formula & symmetry & system & functional & remark & result \\
\hline
two-atom system of uncharged Ar and Y in free space & - & lowest-energy spin-unrestricted solution found & scalar-relativistic Hartree-Fock & unlike r2SCAN's & net number of unpaired electrons at 0.25 Å 3; net number of unpaired electrons at 0.3 Å 3; net number of unpaired electrons at 0.35 Å 3; net number of unpaired electrons at 0.9 Å 5; net number of unpaired electrons at 1.1 Å 5 \\
O$_2$Si & #152 & α-quartz type, relaxed shear deformation along [-12-10] on (10-11) & DFT (PBEsol) & the indices depend on the axes' setting, which may be turned 180° about c from the usual one & true shear stress τ at γ = 38.5% 17.2 GPa; true shear stress τ at γ = 42% 16.4 GPa \\